Calculated properties

compound & symmetry & system & theory & remark & result \\
\hline
Ge$_{3}$Sn & P$\bar{6}$m2, no. 187 & - & PBEsol & - & shear modulus (Hill average) 35.99 GPa; Young's modulus (Hill average) 89.88 GPa; elastic constant C11 109.9 GPa; elastic constant C12 39.00 GPa; elastic constant C13 27.62 GPa; elastic constant C33 128.5 GPa \\
HgBrI & P$\bar{4}$m2, no. 115 & - & PBE+D3(BJ) & - & mean electron mass 0.19 electron masses \\
SrCaPI & Pmm2, no. 25 & - & PBEsol & doubtful & mean electronic relative permittivity 4.838; long-wavelength refractive index (mean over directions) 2.200 \\
hexagonal Ni$_{2}$In & P6$_{3}$/mmc, no. 194 & at 3 gigapascals & r2SCAN & doubtful: the average over energy may be far from the value at the Fermi level itself, and can even change the other way & density of states within about 0.2 eV of the Fermi level 0.637 states/eV per atom \\